With DFT (r2SCAN), we obtain for a freestanding 1.82-nm-thick (111)-oriented thin film of cubic OsAl (Pm-3m, No. 221) (conduction along [10-1] at 300 K, decomposed by atomic-sphere projection, 21 layers of atoms, each face ending in aluminum) a layer-resolved ballistic conductance fraction (layer 7 from the top, Al plane) of 0.2 %, a layer-resolved ballistic conductance fraction (layer 8 from the top, Os plane) of 9.0 %, a layer-resolved ballistic conductance fraction (layer 9 from the top, Al plane) of 0.2 %, a layer-resolved ballistic conductance fraction (layer 10 from the top, Os plane) of 8.9 % and a layer-resolved ballistic conductance fraction (layer 11 from the top, Al plane) of 0.3 %.
Calculations on a freestanding 5-nm-thick (111)-oriented thin film of cubic Au (Fm-3m, No. 225) (21 atomic layers thick, [10-1] transport at 300 K, states projected onto atom-centered spheres) with DFT (r2SCAN) yield a fraction of the ballistic conductance carried by layer 19 from the top of 4.7 %, a fraction of the ballistic conductance carried by layer 20 from the top of 4.7 % and a fraction of the ballistic conductance carried by layer 21 from the top of 5.1 %.
With DFT (r2SCAN), we obtain for a free-standing 0.77 nm thick (010) film of RhSi (Pnma) (5 atomic layers, 300 K, current along [100], by projection on atomic spheres) (remark: magnetic here, unlike the bulk, perhaps spuriously; functionals differ widely on its moments) a layer-resolved ballistic conductance fraction (layer 1 from the top, mixed Rh–Si plane) of 28.1 %, a layer-resolved ballistic conductance fraction (layer 2 from the top, mixed Rh–Si plane) of 13.3 % and a layer-resolved ballistic conductance fraction (layer 3 from the top, mixed Rh–Si plane) of 17.2 %.
With DFT (r2SCAN), we obtain for a free-standing 0.71 nm thick (111) film of Ag (Fm-3m) (3 atomic layers, with 6.9 F atoms/nm² adsorbed in an ordered layer on the top face, 300 K, current along [10-1], by projection on atomic spheres) a relative contribution of adsorbed fluorine to the ballistic conductance of 5.3 %, a fraction of the ballistic conductance carried by layer 1 from the top of 25.7 %, a fraction of the ballistic conductance carried by layer 2 from the top of 34.2 % and a fraction of the ballistic conductance carried by layer 3 from the top of 34.8 %.
With DFT (r2SCAN), we obtain for a freestanding 2.95-nm-thick (001)-oriented thin film of tetragonal NbAs (I41md, No. 109) (20 at. layers, dissimilar faces, top Nb-term. with ordered N(ads), 8.3 at./nm², T = 300 K, I ∥ lower-conductance in-plane <100>, atomic-sphere-projected) a layer-resolved ballistic conductance fraction (layer 12 from the top, As plane) of 0.7 %, a layer-resolved ballistic conductance fraction (layer 13 from the top, Nb plane) of 4.7 %, a layer-resolved ballistic conductance fraction (layer 14 from the top, As plane) of 1.3 %, a layer-resolved ballistic conductance fraction (layer 15 from the top, Nb plane) of 8.2 %, a layer-resolved ballistic conductance fraction (layer 16 from the top, As plane) of 1.0 % and a layer-resolved ballistic conductance fraction (layer 17 from the top, Nb plane) of 7.1 %.
With DFT (r2SCAN), we obtain for a freestanding 1.27-nm-thick (101)-oriented thin film of tetragonal Os2Al3 (I4/mmm, No. 139) (21 atomic planes thick, aluminum outermost on each side, initially 0.59 Å from the aluminum plane beneath, conduction along [010] at 300 K, decomposed by atomic-sphere weights) (remark: magnetic here, unlike the bulk, perhaps spuriously; functionals differ widely on its moments) a layer-resolved ballistic conductance fraction (layer 13 from the top, Os plane) of 10.3 %, a layer-resolved ballistic conductance fraction (layer 14 from the top, Os plane) of 11.1 %, a layer-resolved ballistic conductance fraction (layer 15 from the top, Al plane) of 1.2 %, a layer-resolved ballistic conductance fraction (layer 16 from the top, Al plane) of 0.5 %, a layer-resolved ballistic conductance fraction (layer 17 from the top, Al plane) of 0.9 % and a layer-resolved ballistic conductance fraction (layer 18 from the top, Os plane) of 7.9 %.
With DFT (r2SCAN), we obtain for a free-standing 1.39 nm thick (0001) film of Ti (P63/mmc) (6 atomic layers, 300 K, current along [11-20], by projection on atomic spheres) (remark: magnetic here, unlike the bulk, perhaps spuriously; functionals differ widely on its moments) a fraction of the ballistic conductance carried by layer 1 from the top of 16.6 %, a fraction of the ballistic conductance carried by layer 2 from the top of 16.6 % and a fraction of the ballistic conductance carried by layer 3 from the top of 16.8 %.
Calculations on a free-standing wire, 2.04 nm across and running along [010], of orthorhombic NiSi (Pnma, No. 62) (92 atoms per unit cell, composition Ni46Si46, T = 300 K, transport along the wire axis, projected onto atomic spheres) with DFT (r2SCAN) yield a ballistic conductance fraction at undercoordinated sites of 48.0 %.
With DFT (r2SCAN), we obtain for a freestanding 2.84-nm-thick (10-10)-oriented thin film of trigonal Ni2Al3 (P-3m1, No. 164) (conduction along [1-210] at 300 K, decomposed by atomic-sphere projection, 25 layers of atoms, each face ending in aluminum) a layer-resolved ballistic conductance fraction (layer 1 from the top, Al plane) of 0.8 %, a layer-resolved ballistic conductance fraction (layer 2 from the top, mixed Al–Ni plane) of 4.5 %, a layer-resolved ballistic conductance fraction (layer 3 from the top, mixed Al–Ni plane) of 5.4 %, a layer-resolved ballistic conductance fraction (layer 4 from the top, Al plane) of 0.5 %, a layer-resolved ballistic conductance fraction (layer 5 from the top, mixed Al–Ni plane) of 6.0 % and a layer-resolved ballistic conductance fraction (layer 6 from the top, mixed Al–Ni plane) of 6.6 %.
With DFT (r2SCAN), we obtain for a freestanding 1.12-nm-thick (101)-oriented thin film of tetragonal CuAl2 (I4/mcm, No. 140) (18 atomic layers thick, terminated on each side by Al 0.34 Å above the next Cu plane before relaxation, ordered top-side F adsorption at 4.3×10¹⁴ atoms/cm², [1-1-1] transport at 300 K, resolved by projection onto atom-centered spheres) a layer-resolved ballistic conductance fraction (layer 6 from the top, Al plane) of 4.0 %, a layer-resolved ballistic conductance fraction (layer 7 from the top, Al plane) of 3.6 %, a layer-resolved ballistic conductance fraction (layer 8 from the top, Cu plane) of 10.7 %, a layer-resolved ballistic conductance fraction (layer 9 from the top, Al plane) of 4.6 %, a layer-resolved ballistic conductance fraction (layer 10 from the top, Al plane) of 4.3 % and a layer-resolved ballistic conductance fraction (layer 11 from the top, Cu plane) of 10.2 %.
With DFT (r2SCAN), we obtain for a freestanding 1.12-nm-thick (110)-oriented thin film of cubic W (Im-3m, No. 229) (slab of 5 atomic layers, ordered N adlayer (7 atoms/nm²) on the top surface, 300 K, transport along [1-1-1], projected onto atomic spheres) a relative contribution of adsorbed nitrogen to the ballistic conductance of 2.4 %, a fraction of the ballistic conductance carried by layer 1 from the top of 21.7 %, a fraction of the ballistic conductance carried by layer 2 from the top of 13.4 %, a fraction of the ballistic conductance carried by layer 3 from the top of 14.4 %, a fraction of the ballistic conductance carried by layer 4 from the top of 14.5 % and a fraction of the ballistic conductance carried by layer 5 from the top of 33.5 %.
With DFT (r2SCAN), we obtain for a freestanding 2.99-nm-thick (0001)-oriented thin film of hexagonal Ru (P63/mmc, No. 194) (slab of 14 atomic layers, ordered H adlayer (7.9 atoms/nm²) on the top surface, 300 K, transport along [11-20], projected onto atomic spheres) a fraction of the ballistic conductance carried by layer 12 from the top of 6.8 %, a fraction of the ballistic conductance carried by layer 13 from the top of 6.4 % and a fraction of the ballistic conductance carried by layer 14 from the top of 9.5 %.
With DFT (r2SCAN), we obtain for a free-standing 1.07 nm thick (10-11) film of VSi2 (P6222) (23 atomic layers, both faces Si-terminated and cut 0.60 Å above the next Si layer, 300 K, current along [1-210], by projection on atomic spheres) (remark: magnetic here, unlike the bulk, perhaps spuriously; functionals differ widely on its moments) a layer-resolved ballistic conductance fraction (layer 13 from the top, mixed V–Si plane) of 9.3 %, a layer-resolved ballistic conductance fraction (layer 14 from the top, Si plane) of 0.4 %, a layer-resolved ballistic conductance fraction (layer 15 from the top, Si plane) of 0.5 %, a layer-resolved ballistic conductance fraction (layer 16 from the top, Si plane) of 0.6 %, a layer-resolved ballistic conductance fraction (layer 17 from the top, Si plane) of 0.5 % and a layer-resolved ballistic conductance fraction (layer 18 from the top, mixed V–Si plane) of 12.4 %.
With DFT (r2SCAN), we obtain for a free-standing 1.15 nm diameter [100] nanowire of PtAl2 (Fm-3m) (36 atoms per repeat, as Al24Pt12, 300 K, current along the wire, by projection on atomic spheres) (remark: partly reconstructed from the ideal cut) a ballistic conductance fraction at undercoordinated sites of 67.0 %.
Calculations on a freestanding 1.17-nm-thick (10-10)-oriented thin film of trigonal Pt2Al3 (P-3m1, No. 164) (conduction along [1-210] at 300 K, decomposed by atomic-sphere projection, 10 layers of atoms, each face ending in aluminum) with DFT (r2SCAN) yield a layer-resolved ballistic conductance fraction (layer 1 from the top, Al plane) of 3.0 %, a layer-resolved ballistic conductance fraction (layer 2 from the top, mixed Al–Pt plane) of 12.3 %, a layer-resolved ballistic conductance fraction (layer 3 from the top, mixed Al–Pt plane) of 14.1 %, a layer-resolved ballistic conductance fraction (layer 4 from the top, Al plane) of 1.7 % and a layer-resolved ballistic conductance fraction (layer 5 from the top, mixed Al–Pt plane) of 18.9 %.
Calculations on a freestanding 0.65-nm-thick (11-20)-oriented thin film of hexagonal MoP (P-6m2, No. 187) (slab of 4 atomic layers, ordered Cl adlayer (5.6 atoms/nm²) on the top surface, 300 K, transport along [0001], projected onto atomic spheres) with DFT (r2SCAN) (remark: magnetic here, unlike the bulk, perhaps spuriously; functionals differ widely on its moments; the adsorbed atoms are so close that they probably repel and overlap) yield a relative contribution of adsorbed chlorine to the ballistic conductance of 1.4 %, a layer-resolved ballistic conductance fraction (layer 1 from the top, mixed Mo–P plane) of 21.7 %, a layer-resolved ballistic conductance fraction (layer 2 from the top, mixed Mo–P plane) of 23.1 %, a layer-resolved ballistic conductance fraction (layer 3 from the top, mixed Mo–P plane) of 19.0 % and a layer-resolved ballistic conductance fraction (layer 4 from the top, mixed Mo–P plane) of 34.8 %.